We ran r2SCAN+rVV10 on layered hexagonal (held flat) Al0.75Sc0.25N with Lu on 4.17% of the cation sites (stress-free, one quasi-random Al34Sc12Lu2N48 cell) and found that its effective coordination number of aluminum is 4.5, its mean bond length of aluminum atoms is 1.973 Å, its effective coordination number of scandium is 4.9, its mean bond length of scandium atoms is 2.108 Å, its effective coordination number of lutetium is 4.9 and its mean bond length of lutetium atoms is 2.158 Å. When rock salt Al0.75Sc0.25N with Zn on 4.17% of the cation sites and O on 4.17% of the anion sites (stress-free, one quasi-random Al34Sc12Zn2N46O2 cell) is calculated with r2SCAN+rVV10, the effective coordination number of aluminum is 5.8, the mean bond length of aluminum atoms is 2.054 Å, the effective coordination number of scandium is 5.9, the mean bond length of scandium atoms is 2.153 Å, the effective coordination number of zinc is 5.8 and the mean bond length of zinc atoms is 2.136 Å. When vacancy-compensated antipolar Pbca-HfO2 (6.25 cation% Al, 3.12 cation% Ce, 1.56% of O sites vacant) (stress-free, one quasi-random Hf29Al2CeO63 cell) is calculated with r2SCAN+rVV10, the effective coordination number of aluminum is 5.7, the mean bond length of aluminum atoms is 1.976 Å, the effective coordination number of hafnium is 6.7, the mean bond length of hafnium atoms is 2.126 Å, the effective coordination number of cerium is 6.2 and the mean bond length of cerium atoms is 2.263 Å. When wurtzite AlN with Zn on 25% of the cation sites and Hf on 25% of the cation sites (stress-free, one quasi-random Al24Zn12Hf12N48 cell) is calculated with r2SCAN+rVV10, the effective coordination number of aluminum is 3.9, the mean bond length of aluminum atoms is 1.900 Å, the effective coordination number of zinc is 3.8, the mean bond length of zinc atoms is 2.037 Å, the effective coordination number of hafnium is 4.0 and the mean bond length of hafnium atoms is 2.052 Å. When vacancy-compensated antipolar Pbca-Hf0.5Zr0.5O2 (6.25 cation% Al, 3.12 cation% Ce, 1.56% of O sites vacant) (stress-free, one quasi-random Zr15Hf14Al2CeO63 cell) is calculated with r2SCAN+rVV10, the effective coordination number of aluminum is 5.7, the mean bond length of aluminum atoms is 1.973 Å, the effective coordination number of hafnium is 6.7, the mean bond length of hafnium atoms is 2.125 Å, the effective coordination number of zirconium is 6.7 and the mean bond length of zirconium atoms is 2.142 Å. When wurtzite-type AlN with boron on 8.33% of the cation sites, segregated to every second (0001) plane (stress-free, Al44B4N48 cell) is calculated with r2SCAN+rVV10, the effective coordination number of aluminum is 4.0, the mean bond length of aluminum atoms is 1.883 Å, the effective coordination number of boron is 3.9, the mean bond length of boron atoms is 1.657 Å, the effective coordination number of nitrogen is 3.8 and the mean bond length of nitrogen atoms is 1.850 Å. When the nonpolar orthorhombic Pbcn polymorph of HfO2 in which Al occupies 12.5% and Ti occupies 6.25% of the metal sites while vacancies on 3.12% of the O sites maintain electroneutrality (stress-free, one quasi-random Hf26Al4Ti2O62 cell) is calculated with r2SCAN+rVV10, the effective coordination number of aluminum is 5.1, the mean bond length of aluminum atoms is 1.888 Å, the effective coordination number of hafnium is 5.7, the mean bond length of hafnium atoms is 2.074 Å, the effective coordination number of titanium is 5.0 and the mean bond length of titanium atoms is 1.920 Å. When rock salt Al0.83Sc0.17N with compensating vacancies on 2.08% of the cation sites and compensating vacancies on 2.08% of the N sites (stress-free, one quasi-random Al39Sc8N47 cell) is calculated with r2SCAN+rVV10, the effective coordination number of aluminum is 5.7, the mean bond length of aluminum atoms is 2.033 Å, the effective coordination number of scandium is 5.8, the mean bond length of scandium atoms is 2.144 Å, the effective coordination number of nitrogen is 5.7 and the mean bond length of nitrogen atoms is 2.048 Å. When wurtzite AlN with Zn on 8.33% of the cation sites and Ti on 8.33% of the cation sites (stress-free, one quasi-random Al40Zn4Ti4N48 cell) is calculated with r2SCAN+rVV10, the effective coordination number of aluminum is 4.0, the mean bond length of aluminum atoms is 1.889 Å, the effective coordination number of zinc is 4.0, the mean bond length of zinc atoms is 2.026 Å, the effective coordination number of titanium is 4.0 and the mean bond length of titanium atoms is 1.922 Å. When layered hexagonal AlN alloyed with Sc (16.7% of the cation sublattice), flat layers imposed (clamped to the wurtzite phase's (0001) plane at +1% biaxial strain, one quasi-random Al40Sc8N48 cell) is calculated with r2SCAN+rVV10, the effective coordination number of aluminum is 3.7, the mean bond length of aluminum atoms is 1.865 Å, the effective coordination number of scandium is 4.5, the mean bond length of scandium atoms is 2.041 Å, the effective coordination number of nitrogen is 3.8 and the mean bond length of nitrogen atoms is 1.887 Å. We ran r2SCAN+rVV10 on layered hexagonal AlN alloyed with B (4.17% of the cation sublattice), flat layers imposed (clamped to the wurtzite phase's (0001) plane at -1% biaxial strain, one quasi-random Al46B2N48 cell) and found that its effective coordination number of aluminum is 3.3, its mean bond length of aluminum atoms is 1.795 Å, its effective coordination number of boron is 3.0, its mean bond length of boron atoms is 1.479 Å, its effective coordination number of nitrogen is 3.2 and its mean bond length of nitrogen atoms is 1.763 Å. When HfO2 in the monoclinic P21/c phase with cation-site fractions of 6.25% Al and 3.12% Si and a compensating O-site vacancy fraction of 1.56% (stress-free, one quasi-random Hf29Al2SiO63 cell) is calculated with r2SCAN+rVV10, the effective coordination number of aluminum is 5.3, the mean bond length of aluminum atoms is 1.930 Å, the effective coordination number of hafnium is 6.4, the mean bond length of hafnium atoms is 2.110 Å, the effective coordination number of silicon is 4.0 and the mean bond length of silicon atoms is 1.673 Å. We ran r2SCAN+rVV10 on rutile TiO2 with 1 Al for Ti and 1 Ta for Ti in 8 formula units (lowest arrangement found, (110) film clamped to the lattice of RuO2, space group Cm) (remark: not checked against measurements; for one orientation of the dopants) and found that its Al effective coordination number is 6, its largest aluminum shift from the ideal position is 0.04 Å, its avg. bond distance for Ta is 1.983 Å, its minimum first-shell bond length R_min of Ta is 1.915 Å, its Ta effective coordination number is 5.9 and its largest tantalum shift from the ideal position is 0.07 Å. When vacancy-compensated HfO2:Al (space group P42/nmc, 12.5 at.% Al on a cation basis, 3.12% of O sites empty, dopants successively filling neighboring cation planes ⊥ b of the polar phase) (stress-free, Hf28Al4O62 cell) is calculated with r2SCAN+rVV10, the effective coordination number of aluminum is 4.2, the mean bond length of aluminum atoms is 1.802 Å, the effective coordination number of hafnium is 6.7, the mean bond length of hafnium atoms is 2.135 Å, the effective coordination number of oxygen is 3.1 and the mean bond length of oxygen atoms is 2.079 Å. When gallium-doped zinc blende Al0.67Sc0.33N, 25 at.% on the cation sublattice (stress-free, one quasi-random Al20Sc16Ga12N48 cell) is calculated with r2SCAN+rVV10, the effective coordination number of aluminum is 4.0, the mean bond length of aluminum atoms is 1.910 Å, the effective coordination number of scandium is 4.0, the mean bond length of scandium atoms is 2.073 Å, the effective coordination number of gallium is 4.0 and the mean bond length of gallium atoms is 1.963 Å. When Zn+Ta co-substituted rocksalt AlN (cation-site fractions: 16.7% Zn, 8.33% Ta) (stress-free, one quasi-random Al36Zn8Ta4N48 cell) is calculated with r2SCAN+rVV10, the effective coordination number of aluminum is 5.8, the mean bond length of aluminum atoms is 2.034 Å, the effective coordination number of tantalum is 5.7, the mean bond length of tantalum atoms is 2.066 Å, the effective coordination number of zinc is 5.7 and the mean bond length of zinc atoms is 2.140 Å.